DFT results

* BaCuMnSe3 [No. 63]: r²SCAN plasma frequency ω_p 1.64 eV, rms band velocity at the Fermi level 2.22 ×10⁵ m/s, figure of merit ρ_0λ 43.2 ×10⁻¹⁶ Ω m², minimum plasma frequency 1.38 eV, maximum plasma energy ħω_p 1.92 eV, best-axis ρλ 32.5 ×10⁻¹⁶ Ω m²
* CsTiGeI6 [C2]: r2SCAN+U+rVV10 density of states effective mass for electrons 5.2 m_e, N_c at 300 K 3e+20 cm⁻³, splitting between the lowest CB and the next like-spin CB 0.07 eV, energy separation to the opposite-spin conduction band minimum 0.74 eV, hole effective mass 2.0 m_e, hole density-of-states effective mass 1.7 m_e
* MnH2P2O7 [C2/c]: r2SCAN+U shifted to the HSE06 gap n(0) 1.60, optical dielectric constant 2.57, refractive index at 589 nm 1.62, long-wavelength birefringence 0.071, birefringence at 589 nm 0.073, Abbe number V_d 76
* ZrAu4 [No. 62]: r²SCAN Fermi-level density of states g(E_F) in the presence of SOC 0.34 per eV per atom
* La6NiAu2 [P21/c]: r²SCAN magnetic moment per atom 0.03 μ_B/atom
* CuCrZrS4 [No. 74]: r²SCAN number of 3d electrons per copper atom in filled states 9.7, copper 3d band centre (filled states only, valence band top at zero) -1.84 eV, number of 3d electrons per chromium atom in filled states 4.7, chromium 3d band centre (filled states only, valence band top at zero) -2.56 eV, number of 4d electrons per zirconium atom in filled states 2.6, number of 3p electrons per sulfur atom in filled states 4.7
* Zn3GaB6PO12 [No. 160]: r²SCAN elastic constant C11 331 GPa, elastic constant C12 132 GPa, elastic constant C13 129 GPa, elastic constant C33 337 GPa, elastic constant C44 96.0 GPa, elastic constant C14 9.0 GPa
* Ba2CoReO6 [No. 225]: r2SCAN+U saturation magnetisation μ_0M_s 0.18 T
* Fe2O(CO3)2 [No. 15]: r2SCAN+U+rVV10 mean net atomic charge of Fe from Bader analysis 1.92 e, mean net atomic charge of C from Bader analysis 2.39 e, mean net atomic charge of O from Bader analysis -1.23 e
* Ti6BP2 [No. 189]: r²SCAN plasma frequency ω_p 2.26 eV, rms band velocity at the Fermi level 3.17 ×10⁵ m/s, figure of merit ρ_0λ 31.4 ×10⁻¹⁶ Ω m², minimum plasma frequency 1.38 eV, maximum plasma energy ħω_p 3.40 eV, best-axis ρλ 14.4 ×10⁻¹⁶ Ω m²
* Sr2Pd2In3 [No. 12]: r²SCAN width of the hyperbolic frequency range 0.00 eV, mean imaginary dielectric constant ε₂ due to interband transitions at wavelengths of 800 to 2500 nm 33
* YbMgGa4 [No. 187]: r²SCAN ε_2^inter(0.5 eV) 20, ε_2^inter(0.75 eV) 34, ε_2^inter(1 eV) 36, ε_2^inter(1.25 eV) 36, ε_2^inter(1.5 eV) 27, ε_2^inter(2 eV) 33
* Rb2BaBi2O7 [No. 139]: r²SCAN first-neighbor distance r(Bi–O) 2.00 angstrom, first-neighbor distance r(Rb–O) 2.81 angstrom, first-neighbor distance r(Ba–O) 2.86 angstrom
* C14H19NO5S [No. 4]: r2SCAN+rVV10 first-neighbor distance r(H–N) 1.02 angstrom, first-neighbor distance r(C–H) 1.08 angstrom, first-neighbor distance r(C–O) 1.21 angstrom, closest C–C contact distance 1.39 angstrom, first-neighbor distance r(O–S) 1.43 angstrom, first-neighbor distance r(C–N) 1.47 angstrom
* La2Ni2Zn15 [R-3m]: r²SCAN real part of the dielectric constant at a wavelength of 633 nm -6.9, imaginary part of the dielectric function at 633 nm 25
* LaCu2Al4Si [No. 25]: r²SCAN ε_2^inter(0.5 eV) 63, ε_2^inter(0.75 eV) 42, ε_2^inter(1 eV) 32, ε_2^inter(1.25 eV) 31, ε_2^inter(1.5 eV) 28, ε_2^inter(2 eV) 23
* Mg4Ag3Ga4 [No. 12]: r²SCAN ε_2^inter(3 eV) 10, ε_2^inter(5 eV) 2.6
* SrCaTi2O6 [No. 63]: r2SCAN shifted to the HSE06 gap n(0) 2.23, optical dielectric constant 4.98, refractive index at 589 nm 2.32, long-wavelength birefringence 0.025, birefringence at 589 nm 0.027, Abbe number V_d 18
* Ti2TaGe [No. 123]: r²SCAN color coordinate L* 77, CIELAB a* 1, CIELAB b* 1, chroma (C*_ab) 1
* RbNaZn2P2 [No. 164]: r2SCAN shifted to the HSE06 gap theoretical absorption onset relative to the band gap 0.07 eV, direct absorption edge (α = 10 μm⁻¹) 2.59 eV, absorption coefficient at 589 nm from direct transitions 2.3 per μm, ideal solar cell efficiency for a 0.5 μm thick absorber with direct absorption only 26.1 %
* MgMnPd6 [No. 107]: r²SCAN rigidity modulus 48.7 GPa, modulus of elasticity 132 GPa, lateral contraction ratio ν 0.35, density 9.90 g/cc, modulus of hydrostatic compression 151 GPa, universal anisotropy factor A_U 1.8
* RbYF4 [No. 63]: r²SCAN hole effective mass along the b axis 11 m_e, hole effective mass along [001] 23 m_e, m*_h,a 36 m_e
* YCuIn [Pmma]: r²SCAN unscreened intraband plasma energy 3.47 eV, smallest principal value of unscreened ħω_p 2.05 eV, position of the lowest plasmon resonance 12.87 eV, localized surface plasmon resonance quality factor −ε_1/ε_2 at 633 nm 0.18, solar-weighted absorptance of an optically thick sample 41 %, visible light transmittance of a 10 nm film 27 %
* TaCoNiRh [No. 47]: r²SCAN ε_2^inter(0.5 eV) 20, ε_2^inter(0.75 eV) 22, ε_2^inter(1 eV) 23, ε_2^inter(1.25 eV) 28, ε_2^inter(1.5 eV) 33, ε_2^inter(2 eV) 51